At the r2SCAN level, Fe1 Ga2 N3 (Cmc2₁) shows an atomic volume of 11.4 Å³/atom. At the r2SCAN level, As1 In1 Mg4 Se4(011̄2) (R3m) (remark: may be polar) shows a surface energy γ of 0.66 J/m². According to r2SCAN with independent particles and HSE06's gap, at long wavelengths, Ca2 Ir1 Nb1 O6 (P2₁/c) has a static birefringence Δn (IPA) of 0.054 and a static refractive index in the independent-particle approximation of 2.41. At the r2SCAN level, As1 Ba2 K1 O12 Rb2 W2 (P1̄) shows a static dielectric constant ε_0 of 6.9. According to r2SCAN, ordered RbNaSnSbBr₀.₅Cl₀.₅ (R3m) has a net magnetic moment μ of 0.00 μ_B/atom. At the r2SCAN level, Ag1 Al1 Be1 Mg1 Te4(1 0 3) (I4̄) shows a surface energy γ of 0.41 J/m². According to r2SCAN+U, Cu2 O11 Ta3 Ti1 (Cc) has a bulk elastic modulus of 176 GPa. At the r2SCAN level, Bi₂O₂Te (bismuth oxytelluride) (P3̄m1) shows a net magnetic moment μ of 0.00 μ_B/atom. At the r2SCAN level, ordered Cs₁.₅Rb₀.₅HfO₃ (Ama2) shows a bulk elastic modulus of 48 GPa. At the anisotropic Eliashberg theory in PBEsol level, La3 Mg1 (P4/mmm) shows a T_c (aniso. Eliashberg) of 7.5 K. At the r2SCAN+rVV10 level, Al3 C3 Sc1 (P6₃/mmc) shows a mass density of 3.33 g/cm3, a formation energy with respect to competing phases of -84 meV/atom and a crystal binding energy relative to isolated atoms of 6.01 eV/atom. At the HSE06 level, PtO2 (Cmce) shows a theoretical minimum direct energy gap of 3.42 eV. According to r2SCAN+rVV10, Li7MgCu4Ge3Si (P-42m) has a minimum ħω_p over polarizations of 5.99 eV, a ratio of the second-largest to the largest principal plasma energy of 1, a planar-surface α_s of 35 %, a light transmittance τ_v of a layer of thickness 10 nm under daylight illumination of 87 %, a −ε_1/ε_2 at 633 nm of 1.62 and a reflectance at 633 nm of 59 %. According to r2SCAN, Ag1 Cd3 (Fm3̄m) has a net magnetic moment μ of 0.00 μ_B/atom. According to r2SCAN+rVV10, B3 Be2 La1 O8 (Cc) has a bulk elastic modulus of 189 GPa. According to r2SCAN, SrMg₂ Laves phase has a τ_Drude (300 K, r2SCAN, SOC-corrected where applicable) of 16.9 fs, a phonon-limited resistivity at 77 K from the Ziman formula (r2SCAN, including any spin-orbit correction) of 3.71 μΩ·cm, a Drude plasma frequency from r2SCAN, SOC-corrected where applicable of 3.57 eV, a r2SCAN phonon-limited temperature coefficient of resistivity α at 300 K with any correction for spin-orbit coupling of 0.359 % per K, a ρ_max/ρ_min over directions (r2SCAN, SOC-corrected where applicable) of 1.15 and a phonon-limited resistivity at 300 K along the most conductive direction (r2SCAN, with any spin-orbit correction) of 21.75 μΩ·cm. At the anisotropic Eliashberg theory in r2SCAN level, Bi2 In1 Sn1 (P4̄m2) shows a superconducting transition temperature from anisotropic Eliashberg theory with the r2SCAN functional of 0.1 K. According to phonons at Γ and the response to a field (r2SCAN), Bi1 Sb3 Zn2 (P4₁) (temperature: 900, bands: hse06, carriers: electrons, doping: 19) has a relative permittivity ε_r (static, AMSET input) of 15.3 and a ħω_po of 16 meV. At the r2SCAN+DMFT at 600 K level, Ni1 O4 Sm1 Sr1 (I4mm) (double counting: following, bands: r2scan, kelvin: 600) shows a relative change in ρ at one-tenth of the assumed scattering rate of 33 % and a paramagnetic DMFT electronic thermal conductivity at 600 K of 5.4 W/(m K). According to r2SCAN, ordered Sc₀.₅Al₀.₅N(3 2 0) (Pna2₁) has a surface energy γ of 1.90 J/m². According to a photodiode's simulation (drift-diffusion, with HSE06's gap and AMSET on r2SCAN's bands), As2 Ca1 O6 (P6₃/mcm) (wavelength: 193, thickness: 2000, diameter: 80, bias: 5, gap: HSE06, bands: semilocal) has a photodiode f_3dB of 5.37 GHz, a quantum efficiency under 193 nm illumination of 100 %, an efficiency-bandwidth product of 5.37 GHz and a saturation current density J_sat of 474.2 A/cm². At the r2SCAN+U level, Mg3 Ni1 O4 (Pm3̄m) (temperature: 300) (remark: without scattering by spins) shows a largest principal value of the r2SCAN+U BTE lattice thermal conductivity tensor at 300 K of 39.13 W/(m K), an average lattice thermal conductivity of the isotopically pure crystal at 300 K (BTE, r2SCAN+U) of 41.34 W/(m K), an a-axis lattice thermal conductivity κ_lat at 300 K (r2SCAN+U, phonon BTE) of 39.13 W/(m K), a κ_lat,b (300 K, BTE, r²SCAN+U) of 39.13 W/(m K) and a κ_ph ∥ c (300 K, BTE, r2SCAN with Hubbard U) of 39.13 W/(m K). According to derived from AMSET without the carriers' screening of phonons (r2SCAN's bands fitted to HSE06's, with spin-orbit coupling), and from the phonons' Boltzmann equation (r2SCAN), Cu2 In2 S5 Zn1 (Cm) has a peak p-type ZT at 600 K with the lattice thermal conductivity scaled from 300 K of 0.11. At the r2SCAN level, S4 Si7 (I4̄2m) shows a rigidity modulus of 30 GPa and a Young's modulus E of 75 GPa.